Calculated properties

TaRhSi [Pnma, orthorhombic], structure optimized with r2SCAN, axes chosen so that c > a > b
functional: r2SCAN+SOC
specific Sharvin conductance, (111) plane: 0.142 ×10¹⁵ S/m²